the gas-phase abstraction Hf(N(CH3)2)4 + OH → Hf(CH3NCH2)(N(CH3)2)3 + H2O was studied in ωB97M-V//ωB97X-D3(BJ) (remark: this method missed its lab check on transition metals' reaction enthalpies), where its ΔH of reaction at 298 K equals -118.2 kJ mol⁻¹, its ΔrG(100 °C, 1 bar) equals -126.5 kJ mol⁻¹, its ΔrG(200 °C, 1 bar) equals -129.3 kJ mol⁻¹, its ΔrG(300 °C, 1 bar) equals -132.1 kJ mol⁻¹ and its ΔrG(400 °C, 1 bar) equals -135.1 kJ mol⁻¹.
Within DFT-r2SCAN, the Σ3 (22-1)/(001)[1-10] asymmetric tilt grain boundary in fcc Cu (T = 0 K, tension along the boundary normal with fixed in-plane cell, 42-site bicrystal 2.5 Å wide at its narrowest, 13 Å boundary separation, cutoff 450 eV, ε referenced to the clean bicrystal's length) (remark: not fully relaxed) is found to have a largest void radius r_void to the nearest atomic center at ε = 21% of 2.5 Å and a largest lateral slip between neighbouring atoms at 21% strain of 0.4 Å.